Simulation summary

strontium lanthanum oxide SrLa2O4 [R-3m], (0001) slab by r²SCAN+rVV10 → surface energy 0.90 J/m2
Rb3Er2SbS6(1 0 -1) [C2/m] by DFT (r2SCAN) → surface energy 0.30 J/m2
Ta-Fe-Ir compound Ta6FeIr [Pm-3], (2 2 1) slab by DFT (r2SCAN) → surface energy 3.06 J/m2
LiSiB(10-13) [P63mc] by DFT (r2SCAN) (remark: may be polar) → surface energy 1.56 J/m2
lithium magnesium titanium oxide LiMg5Ti12O30 [Amm2], (0 3 1) slab by DFT (r2SCAN) → surface energy 0.91 J/m2
La3NTe3(1 1 0) [C2/m] by r²SCAN+rVV10 → surface energy 0.61 J/m2
RuTaO4 [I41md], (100) surface by DFT (r2SCAN) → surface energy 1.19 J/m2
vanadium nickel boride VNiB [Cmcm], (0 1 0) slab, spin-unpolarized by DFT (r2SCAN) → surface energy 3.08 J/m2
TaNbB2 [Pmn21], (001) surface by DFT (r2SCAN) → surface energy 3.42 J/m2
barium hafnium nitride BaHf6N9 [P-31m], (0001) slab by DFT (r2SCAN) → surface energy 0.66 J/m2
PtGe2O6(1 0 1) [P42/mnm] by DFT (r2SCAN) → surface energy 1.40 J/m2
Fe2Pt3Al [C2/m], (001) surface by DFT (r2SCAN) → surface energy 2.07 J/m2
titanium vanadium boride TiVB3 [Cmcm], (1 1 1) slab by DFT-PBEsol → surface energy 3.65 J/m2
Ac3Ni4Rh2B6C3(1 1 8) [I4/mmm], spin-unpolarized by DFT (r2SCAN) → surface energy 1.37 J/m2
manganese germanide Mn13Ge2 [P-1], (1 -1 0) slab by DFT (r2SCAN) → surface energy 1.43 J/m2
lithium silver fluoride LiAgF4 [C2/c], (0 1 0) slab by r²SCAN+rVV10 → surface energy 0.35 J/m2